formula	space group	case	functional	remark	result
HfZr2MoC4	C2/m	(010) surface, 8.1 Å film	r²SCAN	-	DOS near E_F (about ±0.2 eV) 0.340 states/eV per atom
MgZnSe2	I-42d, No. 122	Sb dopant on a Mg site, 1 in 8	DD-RSH-CAM	-	calculated widest band gap in the vicinity of the Fermi level 1.082 eV; calculated E_gap (HOMO-LUMO) 0.000 eV
In3PAs2	Imm2	(100) surface, 6.4 Å film	GGA-PBEsol	-	E_vac − E_CBM 4.6 eV
BaAs3	P21/c, No. 14	-	DFT-LDA	doubtful: it includes the strain energy of another functional's geometry	ΔH_f -0.6 eV/atom
CaTiIr2Ge	I-4m2	neutral Ir vacancy, 25-atom cell	r²SCAN	-	average nearest-neighbor outward relaxation at the defect site 0.017 Å; maximum displacement of a host atom from its unrelaxed position 0.164 Å
IrPt4Pd3	I4/mmm	(100) surface, 5.8 Å film	GGA-PBEsol	-	calculated band gap 0.0 eV
SrO2(100)	Cmcm, No. 63	10.3 Å film	EV93	-	calculated minimum direct band gap 1.964 eV
Cd4FeOSe4	I-4, No. 82	-	r²SCAN	-	a-axis length 9.121 Å; lattice parameter c 5.910 Å; calculated density 5.657 g/cm³; nearest-neighbor distance averaged over all atoms 2.330 Å; minimum atomic pair distance r_min 2.213 Å
V3Co7	C2/m	(100) surface, 6.2 Å film	DFT-LDA	doubtful	DOS near E_F (about ±0.2 eV) 0.914 states/eV per atom; spin polarization P close to the Fermi level -34.88 %; maximum local spin moment 0.981 μ_B
InGa2Al2Sb5	Cm	-	GGA-PBEsol	-	lowest zone-centre optic mode frequency (negative when imaginary) 39.77 1/cm
RhSbO4(010)	P21/c, No. 14	4.6 Å film	BLYP	-	E_vac − E_VBM 6.8 eV
TiRhPtZn(100)	I-4m2, No. 119	4.0 Å film	r²SCAN+SOC	-	DOS near E_F (about ±0.2 eV) 0.691 states/eV per atom
Pu(100)	Fddd, No. 70	9.6 Å film	HSE	doubtful: it includes the strain energy of another functional's geometry	E_surf 1.6 J m-2
Hf2TaNbO8(010)	Cmm2, No. 35	10.2 Å film	GGA-PBEsol	-	calculated band gap 0.0 eV
Nb5Si3	Fmmm	Ti substituting for Nb (11-fold site), 1 in 20	HSE	doubtful: it includes the strain energy of another functional's geometry	substitution energy -0.2 eV
SrAu2Ga	P63/mmc, No. 194	Pt dopant on an Au site, 1 in 16	r²SCAN+SOC	doubtful: it includes the strain energy of another functional's geometry	substitution energy -0.5 eV